First-principles data

| Compound | System | Theory | Remark | Result |
|---|---|---|---|---|
| abstraction Al(C$_{2}$H$_{5}$)$_{3}$(g) + NH$_{2}$(g) → Al(CH$_{3}$CH)(C$_{2}$H$_{5}$)$_{2}$(g) + NH$_{3}$(g) | - | transition-state theory with Eckart tunneling on PW6B95-D3(BJ)//ωB97X-D3(BJ) | in ωB97M-V at 300 °C it's limited by collisions, so only an upper bound; overstated, as the saddle lies below the reactants | log10 of the rate constant in cm³ molecule⁻¹ s⁻¹ (100 °C, high-pressure limit) -9.2; log10 of the rate constant in cm³ molecule⁻¹ s⁻¹ (200 °C, high-pressure limit) -9.2; log10 of the rate constant in cm³ molecule⁻¹ s⁻¹ (300 °C, high-pressure limit) -9.1; log10 of the rate constant in cm³ molecule⁻¹ s⁻¹ (400 °C, high-pressure limit) -9.2 |
| gas-phase silylation Co(tmeda)Cl2 + SiH2Cl2 → Co(SiHCl2)(tmeda)Cl + HCl | tmeda: tetramethylethylenediamine | transition-state theory with Eckart tunneling on r2SCAN-D4//ωB97X-D3(BJ) | not checked against measurements | log10 of the rate constant in cm³ molecule⁻¹ s⁻¹ (100 °C, high-pressure limit) -31.4; log10 of the rate constant in cm³ molecule⁻¹ s⁻¹ (200 °C, high-pressure limit) -28.1; log10 of the rate constant in cm³ molecule⁻¹ s⁻¹ (300 °C, high-pressure limit) -25.9; log10 of the rate constant in cm³ molecule⁻¹ s⁻¹ (400 °C, high-pressure limit) -24.3 |
| gas-phase reaction Ti(NH$_{2}$)$_{2}$Br$_{2}$ + NH$_{3}$ → Ti(NH$_{2}$)$_{3}$Br + HBr | - | transition-state theory with Eckart tunneling on r2SCAN-D4//ωB97X-D3(BJ) | the same calculation in ωB97M-V missed its lab check on rates | log10 of the rate constant in cm³ molecule⁻¹ s⁻¹ (100 °C, high-pressure limit) -21.4; log10 of the rate constant in cm³ molecule⁻¹ s⁻¹ (200 °C, high-pressure limit) -19.1; log10 of the rate constant in cm³ molecule⁻¹ s⁻¹ (300 °C, high-pressure limit) -17.9; log10 of the rate constant in cm³ molecule⁻¹ s⁻¹ (400 °C, high-pressure limit) -17.2 |
| the gas-phase protolysis B(CH3)(OCH3)2 + CH3OH → B(OCH3)3 + CH4 | - | transition-state theory with Eckart tunneling on CCSD(T)//ωB97X-D3(BJ) | the same calculation in ωB97M-V missed its lab check on rates | log10 of the rate constant in cm³ molecule⁻¹ s⁻¹ (100 °C, high-pressure limit) -34.4; log10 of the rate constant in cm³ molecule⁻¹ s⁻¹ (200 °C, high-pressure limit) -30.4; log10 of the rate constant in cm³ molecule⁻¹ s⁻¹ (300 °C, high-pressure limit) -27.7; log10 of the rate constant in cm³ molecule⁻¹ s⁻¹ (400 °C, high-pressure limit) -25.7 |
| gas-phase abstraction from Ga(C$_{2}$H$_{5}$)$_{3}$ by atomic bromine to form Ga(CH$_{3}$CH)(C$_{2}$H$_{5}$)$_{2}$ and HBr | - | transition-state theory with Eckart tunneling on PBE0-D3(BJ)//ωB97X-D3(BJ) | a lower saddle may exist; the pair may be trapped as a complex | log10 of the rate constant in cm³ molecule⁻¹ s⁻¹ (100 °C, high-pressure limit) -12.1; log10 of the rate constant in cm³ molecule⁻¹ s⁻¹ (200 °C, high-pressure limit) -11.8; log10 of the rate constant in cm³ molecule⁻¹ s⁻¹ (300 °C, high-pressure limit) -11.6; log10 of the rate constant in cm³ molecule⁻¹ s⁻¹ (400 °C, high-pressure limit) -11.4 |
| gas-phase protolysis Sc(acac)3 + HI → Sc(acac)2I + Hacac | Hacac: acetylacetone (enol), acac: acetylacetonate | transition-state theory with Eckart tunneling on r2SCAN-D4//ωB97X-D3(BJ) | the same calculation in ωB97M-V missed its lab check on rates; overstated, as the saddle lies below the reactants | log10 of the rate constant in cm³ molecule⁻¹ s⁻¹ (100 °C, high-pressure limit) -14.7; log10 of the rate constant in cm³ molecule⁻¹ s⁻¹ (200 °C, high-pressure limit) -14.7; log10 of the rate constant in cm³ molecule⁻¹ s⁻¹ (300 °C, high-pressure limit) -14.7; log10 of the rate constant in cm³ molecule⁻¹ s⁻¹ (400 °C, high-pressure limit) -14.7 |
| gas-phase reaction MoCl$_{2}$F$_{4}$ + HCl → MoCl$_{3}$F$_{3}$ + HF | - | transition-state theory with Eckart tunneling on r2SCAN-D4//ωB97X-D3(BJ) | the same calculation in ωB97M-V missed its lab check on rates | log10 of the rate constant in cm³ molecule⁻¹ s⁻¹ (100 °C, high-pressure limit) -24.6; log10 of the rate constant in cm³ molecule⁻¹ s⁻¹ (200 °C, high-pressure limit) -22.3; log10 of the rate constant in cm³ molecule⁻¹ s⁻¹ (300 °C, high-pressure limit) -20.7; log10 of the rate constant in cm³ molecule⁻¹ s⁻¹ (400 °C, high-pressure limit) -19.6 |
| gas-phase ligand exchange Ta((CH3)3CN)(N(CH3)2)3 + SiH2I2 → Ta((CH3)3CN)(N(CH3)2)2I + SiH2IN(CH3)2 | - | transition-state theory with Eckart tunneling on PW6B95-D3(BJ)//ωB97X-D3(BJ) | not checked against measurements; a far lower saddle may exist; overstated, as the saddle lies below the reactants | log10 of the rate constant in cm³ molecule⁻¹ s⁻¹ (100 °C, high-pressure limit) -13.7; log10 of the rate constant in cm³ molecule⁻¹ s⁻¹ (200 °C, high-pressure limit) -14.4; log10 of the rate constant in cm³ molecule⁻¹ s⁻¹ (300 °C, high-pressure limit) -14.9; log10 of the rate constant in cm³ molecule⁻¹ s⁻¹ (400 °C, high-pressure limit) -15.2 |
| gas-phase reaction GeCl$_{2}$(NH$_{2}$)$_{2}$ + NH$_{3}$ → GeCl(NH$_{2}$)$_{3}$ + HCl | - | transition-state theory with Eckart tunneling on PBE0-D3(BJ)//ωB97X-D3(BJ) | the same calculation in ωB97M-V missed its lab check on rates | log10 of the rate constant in cm³ molecule⁻¹ s⁻¹ (100 °C, high-pressure limit) -17.6; log10 of the rate constant in cm³ molecule⁻¹ s⁻¹ (200 °C, high-pressure limit) -16.1; log10 of the rate constant in cm³ molecule⁻¹ s⁻¹ (300 °C, high-pressure limit) -15.5; log10 of the rate constant in cm³ molecule⁻¹ s⁻¹ (400 °C, high-pressure limit) -15.2 |
| oxidative addition reaction Mo(CH$_{2}$CHCHCH$_{2}$)$_{2}$ + NH$_{3}$ → MoH(CH$_{2}$CHCHCH$_{2}$)$_{2}$(NH$_{2}$) in the gas phase | - | transition-state theory with Eckart tunneling on r2SCAN-D4//ωB97X-D3(BJ) | the same calculation in ωB97M-V missed its lab check on rates; needs a change of spin, so may be far slower; another path, which needs no crossing of spins, may set the rate; may be far slower at low pressure | log10 of the rate constant in cm³ molecule⁻¹ s⁻¹ (100 °C, singlet path, high-pressure limit) -15.9; log10 of the rate constant in cm³ molecule⁻¹ s⁻¹ (200 °C, singlet path, high-pressure limit) -15.8; log10 of the rate constant in cm³ molecule⁻¹ s⁻¹ (300 °C, singlet path, high-pressure limit) -15.6; log10 of the rate constant in cm³ molecule⁻¹ s⁻¹ (400 °C, singlet path, high-pressure limit) -15.5 |
| isolated-molecule (gas-phase) reaction Ti(CH$_{3}$CH(CH$_{3}$)O)4 + HCOOH → Ti(CH$_{3}$CH(CH$_{3}$)O)3(HCOO) + CH$_{3}$CH(CH$_{3}$)OH | - | transition-state theory with Eckart tunneling on PBE0-D3(BJ)//ωB97X-D3(BJ) | the same calculation in ωB97M-V missed its lab check on rates; overstated, as the saddle lies below the reactants | log10 of the rate constant in cm³ molecule⁻¹ s⁻¹ (100 °C, high-pressure limit) -9.5; log10 of the rate constant in cm³ molecule⁻¹ s⁻¹ (200 °C, high-pressure limit) -9.5; log10 of the rate constant in cm³ molecule⁻¹ s⁻¹ (300 °C, high-pressure limit) -10.0; log10 of the rate constant in cm³ molecule⁻¹ s⁻¹ (400 °C, high-pressure limit) -10.7 |
| gas-phase reaction MoH2Cp2 + Si(OCH3)(OSiH3)3 → MoH(CH3O)Cp2 + SiH(OSiH3)3 | second reactant: a molecular model of a methoxy group; surface modeled: silica | transition-state theory with Eckart tunneling on PW6B95-D3(BJ)//ωB97X-D3(BJ) | not checked against measurements | log10 of the rate constant in cm³ molecule⁻¹ s⁻¹ (100 °C, high-pressure limit) -41.3; log10 of the rate constant in cm³ molecule⁻¹ s⁻¹ (200 °C, high-pressure limit) -36.3; log10 of the rate constant in cm³ molecule⁻¹ s⁻¹ (300 °C, high-pressure limit) -33.0; log10 of the rate constant in cm³ molecule⁻¹ s⁻¹ (400 °C, high-pressure limit) -30.6 |
| the gas-phase protolysis Pt(CH3)2(CO)2 + HI → Pt(CH3)I(CO)2 + CH4 | - | transition-state theory with Eckart tunneling on CCSD(T)//ωB97X-D3(BJ) | the same calculation in ωB97M-V missed its lab check on rates; its basis overbinds saddles with such heavy atoms, so the barrier is probably too low | log10 of the rate constant in cm³ molecule⁻¹ s⁻¹ (100 °C, high-pressure limit) -21.7; log10 of the rate constant in cm³ molecule⁻¹ s⁻¹ (200 °C, high-pressure limit) -20.0; log10 of the rate constant in cm³ molecule⁻¹ s⁻¹ (300 °C, high-pressure limit) -18.9; log10 of the rate constant in cm³ molecule⁻¹ s⁻¹ (400 °C, high-pressure limit) -18.1 |
| gas-phase addition Mo((CH3)3CN)2(N(CH3)2)2 + BH3 → MoH(BH2NC(CH3)3)((CH3)3CN)(N(CH3)2)2 | - | transition-state theory with Eckart tunneling on ωB97M-V//ωB97X-D3(BJ) | not checked against measurements; in ωB97M-V at 300 °C it's limited by collisions, so only an upper bound; overstated, as the saddle lies below the reactants; may be far slower at low pressure; the pair may be trapped as a complex | log10 of the rate constant in cm³ molecule⁻¹ s⁻¹ (100 °C, high-pressure limit) -9.2; log10 of the rate constant in cm³ molecule⁻¹ s⁻¹ (200 °C, high-pressure limit) -9.2; log10 of the rate constant in cm³ molecule⁻¹ s⁻¹ (300 °C, high-pressure limit) -9.2; log10 of the rate constant in cm³ molecule⁻¹ s⁻¹ (400 °C, high-pressure limit) -9.4 |
| gas-phase protolysis SiH3N(CH3)2 + CH3CH(CH3)OH → SiH2(N(CH3)2)(OCH(CH3)2) + H2 | - | transition-state theory with Eckart tunneling on CCSD(T)//ωB97X-D3(BJ) | the same calculation in ωB97M-V missed its lab check on rates | log10 of the rate constant in cm³ molecule⁻¹ s⁻¹ (100 °C, high-pressure limit) -31.7; log10 of the rate constant in cm³ molecule⁻¹ s⁻¹ (200 °C, high-pressure limit) -28.5; log10 of the rate constant in cm³ molecule⁻¹ s⁻¹ (300 °C, high-pressure limit) -26.4; log10 of the rate constant in cm³ molecule⁻¹ s⁻¹ (400 °C, high-pressure limit) -24.8 |
| the gas-phase protolysis Co(CH2CHCH2)(CO)3 + (CH3)2NNH2 → Co(CH3N(CH3)NH)(CO)3 + CH3CHCH2 | - | transition-state theory with Eckart tunneling on r2SCAN-D4//ωB97X-D3(BJ) | the same calculation in ωB97M-V missed its lab check on rates | log10 of the rate constant in cm³ molecule⁻¹ s⁻¹ (100 °C, high-pressure limit) -26.0; log10 of the rate constant in cm³ molecule⁻¹ s⁻¹ (200 °C, high-pressure limit) -24.0; log10 of the rate constant in cm³ molecule⁻¹ s⁻¹ (300 °C, high-pressure limit) -22.6; log10 of the rate constant in cm³ molecule⁻¹ s⁻¹ (400 °C, high-pressure limit) -21.6 |
| the gas-phase protolysis RhF5I + HI → RhF4I2 + HF | - | transition-state theory with Eckart tunneling on PBE0-D3(BJ)//ωB97X-D3(BJ) | the same calculation in ωB97M-V missed its lab check on rates; in ωB97M-V at 300 °C it's limited by collisions, so only an upper bound; spin-contaminated; a ground state's spin is unsure; needs a change of spin, so may be far slower; a far lower saddle may exist; overstated, as the saddle lies below the reactants; a path in another spin may be far faster | log10 of the rate constant in cm³ molecule⁻¹ s⁻¹ (100 °C, quartet path, high-pressure limit) -9.6; log10 of the rate constant in cm³ molecule⁻¹ s⁻¹ (200 °C, quartet path, high-pressure limit) -9.6; log10 of the rate constant in cm³ molecule⁻¹ s⁻¹ (300 °C, quartet path, high-pressure limit) -9.5; log10 of the rate constant in cm³ molecule⁻¹ s⁻¹ (400 °C, quartet path, high-pressure limit) -9.5 |
| gas-phase reaction GaH(CH$_{3}$)$_{2}$ + H$_{2}$ → GaH$_{2}$(CH$_{3}$) + CH$_{4}$ | - | transition-state theory with Eckart tunneling on CCSD(T)//ωB97X-D3(BJ) | the same calculation in ωB97M-V missed its lab check on rates; its basis overbinds saddles with such heavy atoms, so the barrier is probably too low | log10 of the rate constant in cm³ molecule⁻¹ s⁻¹ (100 °C, high-pressure limit) -30.5; log10 of the rate constant in cm³ molecule⁻¹ s⁻¹ (200 °C, high-pressure limit) -26.7; log10 of the rate constant in cm³ molecule⁻¹ s⁻¹ (300 °C, high-pressure limit) -24.2; log10 of the rate constant in cm³ molecule⁻¹ s⁻¹ (400 °C, high-pressure limit) -22.3 |
| gas-phase abstraction Rh(EtCp)(chd) + OH → Rh(cyclo[CH2CHCHCHCHCH])(EtCp) + H2O | chd: 1,3-cyclohexadiene | transition-state theory with Eckart tunneling on ωB97M-V//ωB97X-D3(BJ) | not checked against measurements; in ωB97M-V at 300 °C it's limited by collisions, so only an upper bound; part of the path wasn't followed, so the barrier may be higher; overstated, as the saddle lies below the reactants | log10 of the rate constant in cm³ molecule⁻¹ s⁻¹ (100 °C, high-pressure limit) -9.3; log10 of the rate constant in cm³ molecule⁻¹ s⁻¹ (200 °C, high-pressure limit) -9.2; log10 of the rate constant in cm³ molecule⁻¹ s⁻¹ (300 °C, high-pressure limit) -9.2; log10 of the rate constant in cm³ molecule⁻¹ s⁻¹ (400 °C, high-pressure limit) -9.2 |